First-principles data

formula  space group  system  theory  result
β-SrAl2O4  P63  Cr replacing Al, growth environment most conducive to this defect, lattice site 6c (0.02, 0.34, 0.31)  r2SCAN with HSE06 band edges  midgap formation energy 1.10 eV
NiTa2O6  P42/mnm  neutral O vacancy, site 8j at 0.3 0.3 0.33, O-rich  r2SCAN+U  E_f 6.43 eV